Calculated properties

* Ni4Cu5Sn3 [P3m1], +1% biaxial strain in the (11-20) plane, other dimensions held: HSE06 calculated band gap 0.00 eV
* HfZrPdS6 [P1], -2% biaxial strain in the (010) plane: r2SCAN+D3(BJ) calculated band gap 0.73 eV
* orthorhombic AgNSiO [Cmcm]: HISS calculated band gap 0.00 eV
* tetragonal LaRhPdSbAs [P4/nmm], -1.5% (001) biaxial strain: OFR2 calculated band gap 0.00 eV
* orthorhombic Hf4Fe4Cu2Rh2AlIn3 [Fmm2], +1% (001) biaxial strain: HSE12s calculated band gap 0.00 eV
* trigonal In4NPAs2 [P3m1]: sX-LDA calculated band gap 0.00 eV
* ferruccite (NaBF4) [Cmcm]: PBEsol calculated band gap 7.96 eV
* rhombohedral Mg2Hf7O16 [R-3]: HSE06 calculated band gap 5.22 eV